Computed values

- Fe4Pt4Pd2MnNi5 (P2/m): GGA-PBEsol mean distance from Ni to its 12 nearest neighbours 2.616 Å, mean distance from Mn to its 12 nearest neighbours 2.647 Å
- Mn₃Fe₉Co₂Ni (Cm): GGA-PBEsol (remark: doubtful) mean distance from Ni to its 12 nearest neighbours 2.444 Å, mean distance from Co to its 12 nearest neighbours 2.440 Å
- Ta₂Ni₃Rh (Amm2): GGA-PBEsol mean distance from Ni to its 12 nearest neighbours 2.712 Å
- Ru₂AgCuNi₂ (Pm): GGA-PBEsol mean distance from Ni to its 12 nearest neighbours 2.624 Å
- W5MoAlNi (Pmm2): r²SCAN mean distance from Ni to its 12 nearest neighbours 2.755 Å
- Y₂NiPdAs₂ (Pmc2₁): GGA-PBEsol mean distance from Ni to its 12 nearest neighbours 3.066 Å
- NiPd7Cu2 (Amm2): GGA-PBEsol mean distance from Ni to its 12 nearest neighbours 2.687 Å
- Nb₄CoNi₅Al₂ (Amm2): r²SCAN mean distance from Ni to its 12 nearest neighbours 2.625 Å
- Sc₄NiPt₃Pd₄Zn₂Cd₂ (Fmm2): r²SCAN mean distance from Ni to its 12 nearest neighbours 2.826 Å
- TaMnNiRh5 (Pmmm): r²SCAN mean distance from Ni to its 12 nearest neighbours 2.677 Å
- Co₃Cu₃Ni₂ (P2/m): GGA-PBEsol mean distance from Ni to its 12 nearest neighbours 2.478 Å, mean distance from Cu to its 12 nearest neighbours 2.480 Å
- Nb4NiPt3 (Fmm2): r²SCAN mean distance from Ni to its 12 nearest neighbours 2.804 Å
- AgRh3NiPt4 (Fmm2): r²SCAN mean distance from Ni to its 12 nearest neighbours 2.713 Å
- Ir₄Rh₆Ni₃Pt (P1): r²SCAN mean distance from Ni to its 12 nearest neighbours 2.655 Å
- Fe₃Co₈Ni₂ (C2/m): GGA-PBEsol mean distance from Ni to its 12 nearest neighbours 2.466 Å
- Mn3Fe6Co4Ni2 (P-1): GGA-PBEsol (remark: doubtful) mean distance from Ni to its 12 nearest neighbours 2.448 Å
- Ni₅Pd₃Cu₄Sn₄ (Pmmm): r²SCAN mean distance from Ni to its 12 nearest neighbours 2.701 Å
- Rh₂₁NiPt₂ (Immm): r²SCAN mean distance from Ni to its 12 nearest neighbours 2.658 Å